[r²SCAN] UNiZn (P-62m): magnetic moment = 0.00 μB/atom
[r²SCAN] LaFe3Si2 (P63/mmc): magnetic moment = 1.03 μB/atom
[r²SCAN] Zn₂Rh₃Np (#164): magnetic moment = 0.53 μB/atom
[r²SCAN] Zn₂AgCaF₈ (#119): magnetic moment = 0.00 μB/atom
[r2SCAN+rVV10] C₂₆H₂₆Br₂CuN₆O₂S₂ (#2): magnetic moment = 0.02 μB/atom
[r²SCAN] W₄UC₄ (#83): magnetic moment = 0.01 μB/atom
[r2SCAN+U+rVV10] Al₂NiBr₈ (#15): magnetic moment = 0.00 μB/atom
[r2SCAN+U] Ba2ThPuO6 (C2/m): magnetic moment = 0.40 μB/atom
[r2SCAN+rVV10] Pu₃BiK₃S₈ (#166): magnetic moment = 0.93 μB/atom
[r2SCAN+U] PbFeO₄B (#62): magnetic moment = 0.00 μB/atom
[r²SCAN] Cu₆Pd₁₂Fe (#148): magnetic moment = 0.28 μB/atom
[r²SCAN] Pd₉CoMg₂ (#123): magnetic moment = 0.00 μB/atom